Crystal  Symmetry  Functional  Result
Sb$_2$ScAlO$_6$  R3m, No. 160  DFT-LDA  C$_{33}$ 177.1 GPa; C$_{44}$ 24.52 GPa; maximum zone-centre vibrational frequency of the computational cell 765.8 cm-1; excess enthalpy over a mechanical mixture of R3m SbAlO$_3$ and R3m SbScO$_3$ 8.101 meV/atom; isotropic Poisson ratio (VRH) 0.320; isotropic aggregate V$_P$ 5.559 km s⁻¹
Pt$_2$Hf$_2$Sr  I4/mmm, No. 139  GGA-PBEsol  C$_{33}$ 142.6 GPa; C$_{44}$ 36.83 GPa; polarization-averaged intraband plasma energy 3.456 eV; unscreened plasma energy in the basal plane 3.709 eV; ħω_p,c 2.881 eV; mean ρ$_0$ × λ over crystal directions 19.02 10⁻¹⁶ Ω m²
Ir3Si  I4/mcm  GGA-PBEsol  C$_{33}$ 551.7 GPa; C$_{44}$ 102.1 GPa; isotropic Poisson ratio (VRH) 0.332; isotropic aggregate V$_P$ 5.229 km s⁻¹; isotropic aggregate V$_S$ 2.624 km s⁻¹; Debye temperature (elastic) 366.9 K
CaCsCO$_3$F  P-6m2, No. 187  GGA-PBEsol  C$_{33}$ 87.04 GPa; C$_{44}$ 17.63 GPa; isotropic Poisson ratio (VRH) 0.329; isotropic aggregate V$_P$ 4.628 km s⁻¹; isotropic aggregate V$_S$ 2.338 km s⁻¹; Debye temperature (elastic) 310.7 K
SrThCl6  R-3  GGA-PBEsol  C$_{33}$ 18.10 GPa; C$_{44}$ 9.62 GPa; isotropic aggregate V$_P$ 2.150 km s⁻¹; isotropic aggregate V$_S$ 1.284 km s⁻¹; Debye temperature (elastic) 133.0 K
In$_4$Ag$_2$Y  P4/mmm, No. 123  GGA-PBEsol  C$_{33}$ 114.8 GPa; C$_{44}$ 39.71 GPa; isotropic Poisson ratio (VRH) 0.302; isotropic aggregate V$_P$ 3.776 km s⁻¹; isotropic aggregate V$_S$ 2.011 km s⁻¹; Debye temperature (elastic) 236.9 K
SnNiZr$_4$  I422, No. 97  GGA-PBEsol  C$_{33}$ 154.4 GPa; C$_{44}$ 37.57 GPa; polarization-averaged intraband plasma energy 2.501 eV; unscreened plasma energy in the basal plane 2.154 eV; ħω_p,c 3.080 eV; mean ρ$_0$ × λ over crystal directions 16.59 10⁻¹⁶ Ω m²
ZnBa$_2$F$_6$  P-3m1, No. 164  GGA-PBEsol  C$_{33}$ 122.9 GPa; C$_{44}$ 36.59 GPa; isotropic Poisson ratio (VRH) 0.312; isotropic aggregate V$_P$ 4.580 km s⁻¹; isotropic aggregate V$_S$ 2.395 km s⁻¹; Debye temperature (elastic) 329.1 K
Pd4CuGaP  P4/mmm  GGA-PBEsol  C$_{33}$ 257.1 GPa; C$_{44}$ 54.47 GPa; isotropic Poisson ratio (VRH) 0.355; isotropic aggregate V$_P$ 5.140 km s⁻¹; isotropic aggregate V$_S$ 2.435 km s⁻¹; Debye temperature (elastic) 337.7 K
CsLiCdF6  P312  GGA-PBEsol  C$_{33}$ 33.11 GPa; C$_{44}$ 10.45 GPa; isotropic Poisson ratio (VRH) 0.349; isotropic aggregate V$_P$ 3.008 km s⁻¹; isotropic aggregate V$_S$ 1.449 km s⁻¹; Debye temperature (elastic) 185.0 K
Rb2K2BeAs2  R-3m  GGA-PBEsol  C$_{33}$ 39.88 GPa; C$_{44}$ 3.03 GPa; isotropic Poisson ratio (VRH) 0.327; isotropic aggregate V$_P$ 3.019 km s⁻¹; isotropic aggregate V$_S$ 1.531 km s⁻¹; Debye temperature (elastic) 155.4 K
Sn$_3$TiS$_6$Se$_2$  R-3m, No. 166  GGA-PBEsol  C$_{33}$ 87.31 GPa; C$_{44}$ 24.32 GPa; isotropic Poisson ratio (VRH) 0.254; isotropic aggregate V$_P$ 3.983 km s⁻¹; isotropic aggregate V$_S$ 2.287 km s⁻¹; Debye temperature (elastic) 265.3 K